Simulation summary

r²SCAN gives Te substituting for S in AgHgSBr (Pmma) (1 in 8) a lattice constant a of 9.637 Å, a lattice constant b of 4.717 Å, a lattice constant c of 9.734 Å, a mean distance from the doped site to its 4 nearest neighbours of 2.710 Å and a change in volume per atom of 1.761 %.